1. GaF3(01-12) slab at its fivefold-coordinated site, reaction Ga* + 3 F* + N2H4(g) → Ga vacancy + GaF3(N2H4)(g) at a top Ga atom (originally bonded to 5 F), 2.01 nm² cell: ωB97M-V//r2SCAN+rVV10 (remark: not checked against measurements) overall energy of reaction per atom etched 2.84 eV
2. (001) CuCl2 surface, reaction Cu* + 2 Cl* + HNMe2(g) → Cu vacancy + CuCl(NMe2)(g) + HCl(g) at a top Cu atom (originally bonded to 4 Cl), 1.67 nm² cell: RPBE//r2SCAN+rVV10 (remark: r2SCAN+rVV10 missed its lab check on which materials etch; a lower magnetic state may exist; its electronic state is in doubt) overall energy of reaction per atom etched 1.33 eV
3. bulk ZrO2 in P21/c, etch reaction ZrO2(s) + 4 iPrOH(g) → Zr(OiPr)4(g) + 2 H2O(g): ωB97M-V//r2SCAN+rVV10 (remark: only r2SCAN+rVV10 has a lab check's verdict; the last uptake includes an O atom's return to its site) overall energy of reaction per atom etched 1.75 eV
4. bulk crystalline CdF2 in Fm-3m, etch reaction CdF2(s) + 2 H2(g) → CdH2(g) + 2 HF(g): RPBE//r2SCAN+rVV10 (remark: only r2SCAN+rVV10 has a lab check's verdict) overall energy of reaction per atom etched 1.88 eV
5. (110) CuCl surface, reaction Cu* + Cl* + 2 NMe3(g) → Cu vacancy + CuCl(NMe3)2(g) at a top Cu atom (originally bonded to 3 Cl), 1.60 nm² cell: r2SCAN+rVV10 (remark: not checked against measurements; the whole slab distorted, so it may not be the real surface) overall energy of reaction per atom etched 0.46 eV
6. bulk crystalline ScF3 in Pm-3m, etch reaction ScF3(s) + en(g) → ScF3(en)(g) (en = ethylenediamine): ωB97M-V//r2SCAN+rVV10 (remark: only r2SCAN+rVV10 has a lab check's verdict) overall energy of reaction per atom etched 1.61 eV
7. (10-10) LaCl3 surface, reaction La* + 3 Cl* + 2 CH3COOH(g) → La vacancy + LaCl(CH3COO)2(g) + 2 HCl(g) at a top La atom (originally bonded to 8 Cl), 1.96 nm² cell: rev-vdW-DF2//r2SCAN+rVV10 (remark: r2SCAN+rVV10 missed its lab check on which materials etch) overall energy of reaction per atom etched 4.05 eV
8. (100) crystal plane of beta-phase ZrF4, as a surface, reaction Zr* + 4 F* + 4 iPrOH(g) → Zr vacancy + Zr(OiPr)4(g) + 4 HF(g) at a top Zr atom (originally bonded to 6 F), 1.54 nm² cell: r2SCAN+rVV10 (remark: this method missed its lab check on which materials etch) overall energy of reaction per atom etched 5.29 eV
9. bulk crystalline LaF3 in P-3c1, etch reaction LaF3(s) + 3 iPrOH(g) → La(OiPr)3(g) + 3 HF(g): rev-vdW-DF2//r2SCAN+rVV10 (remark: only r2SCAN+rVV10 has a lab check's verdict) overall energy of reaction per atom etched 5.76 eV
10. (111) SrF2 surface, reaction Sr* + 2 F* + HI(g) → Sr vacancy + SrFI(g) + HF(g) at a top Sr atom (originally bonded to 7 F), 1.29 nm² cell: rev-vdW-DF2//r2SCAN+rVV10 (remark: r2SCAN+rVV10 missed its lab check on which materials etch) overall energy of reaction per atom etched 5.90 eV
11. (001) SnF4 surface, reaction Sn* + 4 F* + 4 SiI4(g) → Sn vacancy + SnI4(g) + 4 SiFI3(g) at a top Sn atom (originally bonded to 6 F), 1.65 nm² cell: r2SCAN+rVV10 (remark: this method missed its lab check on which materials etch) overall energy of reaction per atom etched -0.25 eV
12. α-PdCl2(110) slab, reaction Pd* + 2 Cl* + PEt3(g) → Pd vacancy + PdCl2(PEt3)(g) at a top Pd atom (originally bonded to 4 Cl), 1.55 nm² cell: HSE06-D3(BJ)//r2SCAN+rVV10 (remark: not checked against measurements) overall energy of reaction per atom etched 2.17 eV
13. bare (110) surface of rutile TiO2, reaction Ti* + 4 iPrOH(g) → Ti vacancy holding 4 H + Ti(OiPr)4(g) at a top Ti atom (originally bonded to 5 O), 1.15 nm² cell: ωB97M-V//r2SCAN+rVV10 (remark: r2SCAN+rVV10 missed its lab check on which materials etch; sensitive to the slab's thickness) overall energy of reaction per atom etched -1.10 eV
14. bulk crystalline MgF2 in P42/mnm, etch reaction MgF2(s) + CH3CN(g) → MgF2(CH3CN)(g): ωB97M-V//r2SCAN+rVV10 (remark: only r2SCAN+rVV10 has a lab check's verdict) overall energy of reaction per atom etched 3.14 eV
15. NiF2(110), reaction Ni* + 2 F* + 2 HI(g) → Ni vacancy + NiI2(g) + 2 HF(g) at a top Ni atom (originally bonded to 5 F), 1.20 nm² cell: r2SCAN+rVV10 (remark: this method missed its lab check on which materials etch) overall energy of reaction per atom etched 4.00 eV
16. rutile SnO2(110) fluorinated to a coverage of 9.3 F atoms/nm², reaction Sn* + 4 F* + DME(g) → Sn vacancy + SnF4(DME)(g) (DME = 1,2-dimethoxyethane) at a top Sn atom (originally bonded to 5 O and 1 F), 1.29 nm² cell: rev-vdW-DF2//r2SCAN+rVV10 (remark: not checked against measurements; sensitive to the slab's thickness) overall energy of reaction per atom etched 3.33 eV
17. bulk crystalline YF3 in Pnma, etch reaction YF3(s) + CO(g) → YF3(CO)(g): HSE06-D3(BJ)//r2SCAN+rVV10 (remark: only r2SCAN+rVV10 has a lab check's verdict) overall energy of reaction per atom etched 3.98 eV
18. bulk crystalline InF3 in R-3c, etch reaction InF3(s) + 2 Hacnac(g) → InF(acnac)2(g) + 2 HF(g) (acnac = 4-iminopent-2-en-2-olate): r2SCAN+rVV10 overall energy of reaction per atom etched 2.37 eV
19. bulk BaF2 in Fm-3m, etch reaction BaF2(s) + 2 CH4(g) → Ba(CH3)2(g) + 2 HF(g): r2SCAN+rVV10 overall energy of reaction per atom etched 9.86 eV
20. ZnF2 (110) with one ZnF2 unit added, reaction Zn* + 2 F* + 2 HBr(g) → ZnBr2(g) + 2 HF(g) at the added Zn atom (originally bonded to 5 F), 1.65 nm² cell: RPBE//r2SCAN+rVV10 (remark: r2SCAN+rVV10 missed its lab check on which materials etch) overall energy of reaction per atom etched -0.83 eV
21. bulk crystalline CuO in P21/c, etch reaction CuO(s) + 2 HCl(g) + 2 NH3(g) → CuCl2(NH3)2(g) + H2O(g): r2SCAN+rVV10 (remark: r2SCAN+rVV10 distorts this crystal's cell) overall energy of reaction per atom etched -1.74 eV
22. α-AlF3(11-20) slab, reaction Al* + 3 F* + SiBr4(g) → Al vacancy + AlF2Br(g) + SiFBr3(g) at a top Al atom (originally bonded to 5 F), 1.39 nm² cell: HSE06-D3(BJ)//r2SCAN+rVV10 (remark: r2SCAN+rVV10 missed its lab check on which materials etch) overall energy of reaction per atom etched 3.64 eV
23. bulk crystalline HfF4 in C2/c, etch reaction HfF4(s) + N2H4(g) → HfF4(N2H4)(g): r2SCAN+rVV10 overall energy of reaction per atom etched 1.56 eV
24. bulk crystalline La2O3 in P-3m1, etch reaction 1/2 La2O3(s) + 3 Hacnac(g) → La(acnac)3(g) + 1.5 H2O(g) (acnac = 4-iminopent-2-en-2-olate): ωB97M-V//r2SCAN+rVV10 (remark: only r2SCAN+rVV10 has a lab check's verdict) overall energy of reaction per atom etched 0.75 eV
25. bulk crystalline Al2O3 in R-3c, etch reaction 1/2 Al2O3(s) + 3 HCl(g) + N2H4(g) → AlCl3(N2H4)(g) + 1.5 H2O(g): r2SCAN+rVV10 overall energy of reaction per atom etched -0.27 eV
26. (100) crystal plane of beta-phase ZrF4, as a surface, reaction Zr* + 4 F* + N2H4(g) → Zr vacancy + ZrF4(N2H4)(g) at a top Zr atom (originally bonded to 6 F), 1.54 nm² cell: ωB97M-V//r2SCAN+rVV10 (remark: not checked against measurements) overall energy of reaction per atom etched 2.41 eV
27. (10-14) MnCl2 surface, reaction Mn* + 2 Cl* + HBr(g) → Mn vacancy + MnClBr(g) + HCl(g) at a top Mn atom (originally bonded to 5 Cl), 1.58 nm² cell: RPBE//r2SCAN+rVV10 (remark: r2SCAN+rVV10 missed its lab check on which materials etch) overall energy of reaction per atom etched 0.96 eV
28. a-SiO2, 1.4 free OH per square nanometre, reaction Si* + 4 CH3SH(g) → Si vacancy holding 4 H + Si(SCH3)4(g) at a top Si atom (originally bonded to 4 O), 1.45 nm² cell: HSE06-D3(BJ)//r2SCAN+rVV10 (remark: r2SCAN+rVV10 missed its lab check on which materials etch; a state may be metastable; another Si also takes a fifth neighbour, which the equation doesn't show; one patch of a glass that a learned potential made; the site is in a strained three-membered ring; the surface is metastable, as it has a lower form) overall energy of reaction per atom etched -1.10 eV
29. NiCl2 (10-14) with one NiCl2 unit added, reaction Ni* + 2 Cl* + C2H6(g) → NiCl(C2H5)(g) + HCl(g) at the added Ni atom (originally bonded to 4 Cl), 1.44 nm² cell: rev-vdW-DF2//r2SCAN+rVV10 (remark: r2SCAN+rVV10 missed its lab check on which materials etch; another spin state is close in energy) overall energy of reaction per atom etched 2.12 eV
30. fluorinated MgO(111), with 13.1 F per nm², reaction Mg* + 2 F* + 2 SiCl4(g) → Mg vacancy + MgCl2(g) + 2 SiFCl3(g) at a top Mg atom (originally bonded to 3 O and 3 F), 1.22 nm² cell: rev-vdW-DF2//r2SCAN+rVV10 (remark: r2SCAN+rVV10 missed its lab check on which materials etch) overall energy of reaction per atom etched 5.06 eV
31. bulk crystalline Cu2O in Pn-3m, etch reaction 1/2 Cu2O(s) + HCl(g) + NH3(g) → CuCl(NH3)(g) + 0.5 H2O(g): r2SCAN+rVV10 overall energy of reaction per atom etched -0.14 eV
32. bare β-Ga2O3(010), reaction Ga* + 3 HCl(g) + 2 CH3CN(g) → Ga vacancy holding 3 H + GaCl3(CH3CN)2(g) at a top Ga atom (originally bonded to 3 O), 1.37 nm² cell: rev-vdW-DF2//r2SCAN+rVV10 (remark: not checked against measurements; the surface is metastable, as it has a lower form) overall energy of reaction per atom etched -4.71 eV